DFT results

## Si2H6 adsorbed on bare θ-TaN(0001), ending in Ta, coverage 1.12 per nm², intact
r2SCAN+rVV10 results
remark: partly dissociated, with a bond stretched by over 18%; the surface is metastable, as it has a lower form; at best metastable, as a reacted form is lower in r2SCAN+rVV10
d_min(Si_ads-Ta_surf): 2.56 Å
d_min(H_ads-Ta_surf): 1.90 Å
maximum adsorption-induced Si–Si bond length change: 0.582 Å
largest change in d(Si–H) from the free to the adsorbed molecule: 0.202 Å

## SiH2Cl2 on the bare tantalum (110) surface, coverage 0.81 per nm², reacted: split into SiH (on Ta), H (on Ta) and 2 × Cl (on Ta), 1 Si-H and 2 Si-Cl bonds opened
vdW-DF2 results
d_min(Si_ads-Ta_surf): 2.56 Å

## SiCl2 adsorbed on Si-terminated TaSi2(10-12)
rev-vdW-DF2 results
d_min(Si–Ta), adsorbate Si to surface Ta: 2.53 Å
minimum Si(ads)-Si(surf) bond distance: 2.53 Å
intra-adsorbate Cl–Si bond length: 2.08 Å